| Crystal | System | Functional | Remark | Franck–Condon shift dFC in charge state +6, from the geometry of charge state +5 [eV] |
|---|---|---|---|---|
| monoclinic HfO2 | S substituting for O, 3-coordinate O site, mean O–Hf bond length 2.08 Å, spin-only moments 0 μB (charge +6) and 1 μB (charge +5), charge +6 in a higher-lying local minimum | DFT-r2SCAN | it has rearranged away from the named sites; the same atoms are lower as another defect; one charge is never the lowest (negative U); an unsure charge correction; from an extrapolated curve; such values missed their lab check | 1.56 |